DFT results

At the PBEsol+SOC level, Heusler MnCo2Si (Fm-3m) shows a computed bandgap energy of 0.00 eV. When it is measured, the band gap is 0 eV (full-Heusler, metallic, no gap).